## Ba2YPaO6 (P21/c), species: CO2
r2SCAN results
energy liberated on incorporation of CO2: 2.20 eV per molecule
gravimetric CO2 uptake in the first step: 12.7 %

## Ba5Nb2O10 (C2), species: CO2 H2O
r2SCAN results
energy liberated on incorporation of CO2: 2.69 eV per molecule
gravimetric CO2 uptake in the first step: 4.3 %
energy liberated on incorporation of H2O: 1.52 eV per molecule
gravimetric H2O uptake in the first step: 1.7 %